Computed values

Compound & Space group & Case & Functional & Remark & Result \\
\hline
Nb8 O21 Pb1 & P2/c & (100)-oriented surface, another cut & r²SCAN & - & E_surf 0.94 J/m² \\
Ag3VO4 & P-43n & - & r2SCAN+U, with faces that a learned potential relaxed and DFT didn't & - & energy of formation of a 5 nm nanocrystal based on surface slabs optimised with an ML potential instead of DFT -1.114 eV per atom \\
(C16H17ONSe)(C16H17O2N) & P1 & (110) surface & r2SCAN+D4 & - & E_surf 0.09 J/m² \\
Zr2ON2 & Pbca & - & r²SCAN & - & total magnetic moment per atom 0.00 μ_B/atom \\
Co3 Ga4 Ni4 Zn1 & P4/mmm & - & r²SCAN & the magnetic order is undecided & largest local moment 2.19 μ_B; magnetization 0.44 T; magnitude of the spin polarization at the Fermi level 33 %; magnetic energy difference ΔE = E_other − EFM (lowest-energy other order) 0.0 meV per magnetic atom \\
MgZn2O3 & P63mc & (10-10) surface & r²SCAN & - & E_surf 1.24 J/m² \\
Ca1 Ge3 La1 & Cmcm & - & r²SCAN & - & formation energy from the elements -0.74 eV per atom \\
N5 Nb2 Ti2 & Cmcm & - & PBEsol & - & G 180 GPa; Young's modulus 445 GPa \\